## selenium disulphide (SeS₂) (C2)
PBE+D3(BJ) results
energy of mixing from Se and S in the P3121 structure: 22.92 meV/atom

## selenium monosulfide (SeS) (C2)
PBE+D3(BJ) results
remark: doubtful: the cell and its end members may not have kept one structure
energy of mixing from Se and S in the P3121 structure: 41.47 meV/atom